Computed values

Compound	Symmetry	Case	Theory	Minimum optical phonon frequency ω_min at the Γ point (imaginary modes negative) [cm⁻¹]
Zr2TaNbGe2	Immm	-	PBEsol	114.9
Ag1 Au1 Ca2 O4	C2/m, No. 12	-	MACE-MPA-0 (machine-learned potential)	68.78
Hf2 Sn1	I4/mmm, No. 139	-	MACE-MPA-0 (machine-learned potential)	102.9
C2 Mg1 Mn1 O6	R-3, No. 148	(10-10)-plane biaxial strain: -1%	PET-OMat-S (machine-learned potential)	170.5